TiMnSi2 (Pbam) was studied in r2SCAN, where its minimum manganese–silicon bond distance d_min equals 2.30 Å and its minimum titanium–silicon bond distance d_min equals 2.59 Å.
Within r2SCAN+rVV10, orthorhombic FrRuS2 (Immm, #71) is found to have a mh* (∥ b) of 2.0 mₑ, an a-axis hole effective mass of 2.0 mₑ and a hole effective mass along the c axis of 4.0 mₑ.